Calculated properties

Calculations on orthorhombic WTaN2 (Pmn2_1, #31) with rMS-RPBEl yield a V/N of 12.4 Å^3/atom.
Calculations on tetragonal GaNi2Pd (P4/mmm, #123) with PET-OMat-S (machine-learned potential) yield a V/N of 12.7 Å^3/atom.
With HISS, we obtain for ScIrGa2 (Cmcm) (at 1.5 GPa) a V/N of 16.4 Å^3/atom.
With r2SCAN+rVV10, we obtain for rhombohedral GaSb3STe5 (R3m, #160) a V/N of 29.7 Å^3/atom.
Calculations on trigonal Sc3Te2Se (P-3m1, #164) ([0001] axis strained uniaxially by -3%) with GGA-PBEsol yield a V/N of 22.6 Å^3/atom.
Calculations on Zn4Te3Se (P-43m) with r²SCAN yield a V/N of 27.1 Å^3/atom.
Calculations on Zr4CoNi (I422) with r²SCAN yield a V/N of 18.2 Å^3/atom.
With HSEsol, we obtain for orthorhombic Bi2Ti4Sb5As (Amm2, #38) (-1.2% isotropic strain within the (010) plane) a V/N of 20.3 Å^3/atom.